Formula  Case  Method  Wiberg bond order of the Hf–O(carboxyl) bond  Wiberg bond index (WBI) for Hf–N(amine)  Minimum Hf–OH Wiberg bond order  max. WBI(Hf–OH)
[Hf(C<sub>2</sub>H<sub>4</sub>NO<sub>2</sub>)(OH)<sub>4</sub>]⁻ dissolved in water  distorted octahedral, singlet, ligand bound by 1 amine N and 1 carboxyl O; ligand, in any protonation state: glycinate  ωB97M-V/SMD//B3LYP-D4 with no outer waters  0.40  0.29  0.71  0.77